According to PET-OMAD-S (machine-learned potential), CuInMgPt in F-43m, #216 has a shear modulus (Hill average) of 26.19 GPa, a Young's modulus (Hill average) of 73.00 GPa, an elastic constant C11 of 120.2 GPa, an elastic constant C12 of 111.4 GPa, an elastic constant C44 of 67.56 GPa and a Poisson's ratio (Hill average) of 0.394.
At the MACE-MPA-0 (machine-learned potential) level, Au10MoW in C2/m, #12 shows a shear modulus (Hill average) of 32.89 GPa, a Young's modulus (Hill average) of 91.88 GPa, a highest zone-centre vibration of the computed cell of 148.1 cm⁻¹, an energy of mixing from WAu5 and MoAu5 in the Cmmm structure of -0.672 meV/atom, a Poisson's ratio (Hill average) of 0.397 and a longitudinal speed of sound in a polycrystal of 3.308 km/s.
At the PBEsol level, Hg2Se2SnTe in Imm2, #44 shows a shear modulus (Hill average) of 12.16 GPa, a Young's modulus (Hill average) of 31.20 GPa, a Poisson's ratio (Hill average) of 0.283, a longitudinal speed of sound in a polycrystal of 2.244 km/s, a transverse speed of sound in a polycrystal of 1.235 km/s and an elastic Debye temperature of 135.0 K.
At the PET-OMat-S (machine-learned potential) level, La2CdCuSi2 in P-6m2 shows a shear modulus (Hill average) of 42.03 GPa, a Young's modulus (Hill average) of 105.5 GPa, an elastic constant C11 of 145.2 GPa, an elastic constant C12 of 47.14 GPa, an elastic constant C13 of 50.72 GPa and an elastic constant C33 of 81.80 GPa.
At the PBEsol level, AgCuGa2Se4 in I-42m shows a shear modulus (Hill average) of 23.27 GPa, a Young's modulus (Hill average) of 62.40 GPa, an elastic constant C11 of 83.57 GPa, an elastic constant C12 of 54.86 GPa, an elastic constant C13 of 56.26 GPa and an elastic constant C33 of 87.01 GPa.
At the r2SCAN level, tetragonal LaO4V in I41/amd, #141 shows a shear modulus (Hill average) of 35.80 GPa, a Young's modulus (Hill average) of 97.47 GPa, an elastic constant C11 of 201.9 GPa, an elastic constant C12 of 37.14 GPa and an elastic constant C13 of 79.00 GPa.
According to PET-OMat-S (machine-learned potential), C4TaWZr2 in Pmm2, #25 has a shear modulus (Hill average) of 76.31 GPa, a Young's modulus (Hill average) of 206.4 GPa, a Poisson's ratio (Hill average) of 0.352, a longitudinal speed of sound in a polycrystal of 5.745 km/s, a transverse speed of sound in a polycrystal of 2.743 km/s and an elastic Debye temperature of 399.2 K.
According to PET-OMat-S (machine-learned potential), CoGeMnTi in F-43m, #216 has a shear modulus (Hill average) of 115.8 GPa, a Young's modulus (Hill average) of 290.4 GPa, an elastic constant C11 of 354.3 GPa, an elastic constant C12 of 118.5 GPa, an elastic constant C44 of 114.3 GPa and a Poisson's ratio (Hill average) of 0.255.
At the PET-OMAD-S (machine-learned potential) level, VS in P-6m2 shows a shear modulus (Hill average) of 119.9 GPa, a Young's modulus (Hill average) of 292.4 GPa, an elastic constant C11 of 289.0 GPa, an elastic constant C12 of 97.53 GPa, an elastic constant C13 of 97.25 GPa and an elastic constant C33 of 420.2 GPa.
At the MACE-MPA-0 (machine-learned potential) level, Zr2FeZn3 in R-3m shows a shear modulus (Hill average) of 49.59 GPa, a Young's modulus (Hill average) of 129.0 GPa, an elastic constant C11 of 168.1 GPa, an elastic constant C12 of 93.05 GPa, an elastic constant C13 of 68.83 GPa and an elastic constant C33 of 175.9 GPa.
According to MACE-MPA-0 (machine-learned potential), Cu3KO2 in P2, #3 has a shear modulus (Hill average) of 12.30 GPa, a Young's modulus (Hill average) of 34.02 GPa, a Poisson's ratio (Hill average) of 0.383, a longitudinal speed of sound in a polycrystal of 3.845 km/s, a transverse speed of sound in a polycrystal of 1.673 km/s and an elastic Debye temperature of 221.1 K.
Experiment gives LiNbO3 (R3c) a shear modulus of 66.2 GPa (trigonal, single crystal, 293 K, Hill average of single-crystal constants, adiabatic, resonance), a Young's modulus of 170 GPa, a C11 of 203 GPa (single crystal), a C12 of 55.6 GPa (single crystal, congruent composition), a C13 of 75.2 GPa (single crystal) and a C33 of 245 GPa (trigonal, single crystal, 298 K). At the PET-OMAD-S (machine-learned potential) level, trigonal LiNbO3 shows a shear modulus (Hill average) of 68.33 GPa, a Young's modulus (Hill average) of 169.9 GPa, an elastic constant C11 of 199.9 GPa, an elastic constant C12 of 48.20 GPa, an elastic constant C13 of 68.83 GPa and an elastic constant C33 of 225.0 GPa.
Experimentally, CdO3Sn (perovskite structure, Pnma) has a longitudinal speed of sound of 6.33 km/s (polycrystal) and a transverse speed of sound of 3.38 km/s (polycrystal). According to MACE-MPA-0 (machine-learned potential), CdO3Sn in P21/m, #11 has a shear modulus (Hill average) of 27.62 GPa, a Young's modulus (Hill average) of 75.58 GPa, a Poisson's ratio (Hill average) of 0.368, a longitudinal speed of sound in a polycrystal of 4.726 km/s, a transverse speed of sound in a polycrystal of 2.158 km/s and an elastic Debye temperature of 289.6 K.
At the PET-OMat-S (machine-learned potential) level, PtTi4Zn in P4/mmm, #123 shows a shear modulus (Hill average) of 56.07 GPa, a Young's modulus (Hill average) of 146.4 GPa, an elastic constant C11 of 175.1 GPa, an elastic constant C12 of 108.9 GPa, an elastic constant C13 of 104.3 GPa and an elastic constant C33 of 150.7 GPa.
According to PBEsol, CaF4Pb in P4/mmm, #123 has a shear modulus (Hill average) of 31.07 GPa, a Young's modulus (Hill average) of 82.61 GPa, a highest zone-centre vibration of the computed cell of 364.9 cm⁻¹, an energy of mixing from CaF2 and PbF2 in the Fm-3m structure of 17.98 meV/atom, a Poisson's ratio (Hill average) of 0.330 and a longitudinal speed of sound in a polycrystal of 4.550 km/s.
At the PET-MAD-S 1.6 (machine-learned potential) level, AsAu2Ca2Sb in P3m1, #156 shows a shear modulus (Hill average) of 27.67 GPa, a Young's modulus (Hill average) of 70.82 GPa, an elastic constant C11 of 130.9 GPa, an elastic constant C12 of 73.09 GPa, an elastic constant C13 of 21.07 GPa and an elastic constant C33 of 57.24 GPa.
According to PET-OMat-S (machine-learned potential), AlGa3Ge4Pt4 in P-43m, #215 has a shear modulus (Hill average) of 21.02 GPa, a Young's modulus (Hill average) of 59.39 GPa, a highest zone-centre vibration of the computed cell of 262.8 cm⁻¹, an energy of mixing from PtGaGe and PtAlGe in the F-43m structure of -0.821 meV/atom, a Poisson's ratio (Hill average) of 0.412 and a longitudinal speed of sound in a polycrystal of 3.772 km/s.
At the MACE-MPA-0 (machine-learned potential) level, AgPt3Ru2 in P4/mmm, #123 shows a shear modulus (Hill average) of 93.76 GPa, a Young's modulus (Hill average) of 245.6 GPa, an elastic constant C11 of 408.9 GPa, an elastic constant C12 of 105.8 GPa, an elastic constant C13 of 159.8 GPa and an elastic constant C33 of 281.0 GPa.
At the r2SCAN level, Co4Ge2Ni3 in P-3m1, #164 (remark: doubtful) shows a shear modulus (Hill average) of 60.97 GPa, a Young's modulus (Hill average) of 164.9 GPa, an elastic constant C11 of 329.7 GPa, an elastic constant C12 of 141.7 GPa, an elastic constant C13 of 93.66 GPa and an elastic constant C33 of 354.5 GPa.
At the PET-MAD-S 1.6 (machine-learned potential) level, Au2GeSe2Te2Zn in P1, #1 shows a shear modulus (Hill average) of 10.60 GPa, a Young's modulus (Hill average) of 27.20 GPa, a Poisson's ratio (Hill average) of 0.283, a longitudinal speed of sound in a polycrystal of 2.214 km/s, a transverse speed of sound in a polycrystal of 1.219 km/s and an elastic Debye temperature of 134.0 K.
According to SevenNet-l3i5 (machine-learned potential), CoGaGe in F-43m, #216 has a shear modulus (Hill average) of 21.65 GPa, a Young's modulus (Hill average) of 60.91 GPa, an elastic constant C11 of 128.7 GPa, an elastic constant C12 of 98.75 GPa, an elastic constant C44 of 27.70 GPa and a Poisson's ratio (Hill average) of 0.407.
According to PBEsol, CaMgTe2 in P4/mmm, #123 has a shear modulus (Hill average) of 27.19 GPa, a Young's modulus (Hill average) of 67.69 GPa, a highest zone-centre vibration of the computed cell of 203.8 cm⁻¹, an energy of mixing from CaTe and MgTe in the Fm-3m structure of 46.58 meV/atom, a Poisson's ratio (Hill average) of 0.245 and a longitudinal speed of sound in a polycrystal of 4.175 km/s.
At the PBEsol level, Mg4RbSr in F-43m, #216 shows a shear modulus (Hill average) of 11.70 GPa, a Young's modulus (Hill average) of 29.67 GPa, an elastic constant C11 of 35.34 GPa, an elastic constant C12 of 14.23 GPa, an elastic constant C44 of 12.54 GPa and a Poisson's ratio (Hill average) of 0.268.
According to PET-OMat-S (machine-learned potential), GeLi2Te3 in Imm2, #44 (remark: doubtful: the cell is unstable against strain in DFT) has a shear modulus (Hill average) of 7.10 GPa, a Young's modulus (Hill average) of 19.26 GPa, a Poisson's ratio (Hill average) of 0.355, a longitudinal speed of sound in a polycrystal of 2.752 km/s, a transverse speed of sound in a polycrystal of 1.303 km/s and an elastic Debye temperature of 138.9 K.